formula; system; method; harmonic ¹⁴N → ¹⁵N isotope shift for the defect N atom [cm^-1]
silicon; Bi_Si-N_Si complex, charge 0, C3v symmetry, local vibrational mode: the only one, 2-fold degenerate; r2SCAN meta-GGA; -17.4